Simulation summary

Ag₃Al [C2/c] by mBEEF => density of states N(E) averaged over approximately E_F ± 0.2 eV 0.258 states/eV per atom
Ba2ScO4 [I4/mmm], (001) surface, 19.8 Å film by r2SCAN+rVV10 => density of states N(E) averaged over approximately E_F ± 0.2 eV 1.170 states/eV per atom
ordered Mg₀.₅Zn₀.₅Zr₂ [P4/mmm], (110) face, 8.9 Å thin film by DFT-PBEsol => density of states N(E) averaged over approximately E_F ± 0.2 eV 1.419 states/eV per atom
CaIn2SnBi2 [Pmc21], (110) surface, 8.6 Å film by DFT (LDA) (remark: doubtful) => density of states N(E) averaged over approximately E_F ± 0.2 eV 0.196 states/eV per atom
Ta₈Co [I4/mmm], (110) face, 6.8 Å thin film by optB88-vdW => density of states N(E) averaged over approximately E_F ± 0.2 eV 1.150 states/eV per atom
SiC [Cm], (010) surface, 7.4 Å film by DFT (LDA) => density of states N(E) averaged over approximately E_F ± 0.2 eV 0.361 states/eV per atom
MgPt₂Al [I4/mmm], (100) face, 6.1 Å thin film by vdW-DF-cx => density of states N(E) averaged over approximately E_F ± 0.2 eV 0.404 states/eV per atom
UCuPO [P4/nmm], (100) face, 7.4 Å thin film by DFT-PBEsol => density of states N(E) averaged over approximately E_F ± 0.2 eV 1.215 states/eV per atom, spin polarization P close to the Fermi level 90.30 %, largest local spin magnetic moment μ_spin 1.546 Bohr magnetons